Computed values

| crystal | system | theory | remark | isotropic ⁷⁵As hyperfine coupling a [MHz] | axial ⁷⁵As hyperfine coupling b (A∥ = a + 2b) [MHz] |
|---|---|---|---|---|---|
| gallium arsenide GaAs | Ir incorporated on the Ga sublattice (Ir_Ga), charge 0, spin 1, about Cs symmetry, nucleus: As with 1 Ir at 2.41 Å and 3 Ga at 2.46 to 2.47 Å, 2.41 Å from the atom with the most spin | DD-PBE0 on HSE06 geometries | the ground state is unsure; the isotropic part lacks core polarization | 98.8 | 17.6 |